| Formula | Symmetry | System | Method | Result |
|---|---|---|---|---|
| KHBr2 | I4/mcm | +1.5% [001]/[100] shear strain | optB88-vdW | hole mass (harmonic mean over directions) 0.982 m_e; energy relative to the unstrained cell 0.105 meV/atom; shear stress 0.089 GPa |
| E-phase TiNiSi | - | +2% strain along the [100] axis, no transverse cell relaxation | OFR2 | density of states within about 0.4 eV of the Fermi level 0.532 states/eV per atom |
| Fe7Si2O12 | C2/c | - | DFT (LDA) | net magnetic moment 1.31 μB per atom |
| ordered Ga0.875Al0.125S | P3m1 | - | rVV10 | volume 22.4 Å³ per atom |